m-Hf0.5Zr0.5O2 (-111) slab in vacuum (P21/c, 6 cation layers), plane-by-plane Hf–Zr alternation, no passivation, Nd_Hf ×2 and V_O ×1 per 44 Å², dopants in the second cation plane
functional: one-shot HSE06 on r²SCAN+rVV10 orbitals and geometries
remark: not checked against measurements; includes a move of the O vacancy to the surface
solution energy of neodymium for host + hexagonal Nd2O3 → Nd-doped host + monoclinic HfO2: 0.327 eV per Nd